DFT results

We ran HSE06 on an O_As substitution at an As dangling-bond site (one As, one Ga and one In back-bond) near the Al2O3/As-terminated In0.5Ga0.5As(001) interface (site in In0.5Ga0.5As, distance to interface 2 = 1.3 Å, lower (001) face with As termination, next to Al2O3) (remark: one site in one model; the defect moves or rebonds away from this site; not checked against measurements) and found that its passivation reaction energy (negative if exothermic) exchanging atoms with O2 molecules and grey As (Fermi level at mid-gap of In0.5Ga0.5As) is -1.01 eV.